Simulation summary

compound  case  functional  remark  shortest bond from adsorbate N to surface Mo [Å]  shortest bond from adsorbate O to surface Mo [Å]  N-N bond length within the adsorbate [Å]  N-O bond length within the adsorbate [Å]
C$_{6}$H$_{6}$-precovered Mo(110) (1.7 C$_{6}$H$_{6}$ per nm²) with adsorbed N$_{2}$O  in-plane cell area 1.75 nm²  rev-vdW-DF2  an adsorbed state may be short-lived; it may split as it lands  2.01  2.06  1.33  1.51